DFT results

According to SevenNet-l3i5 (machine-learned potential), Sr4Fe2NiPtO12 (I4/mmm) (remark: doubtful: the cell and its end members may not have kept one structure) has an alloy formation enthalpy from the P4/mmm parent compounds Sr2FeNiO6 and Sr2FePtO6 of -45.45 meV per atom.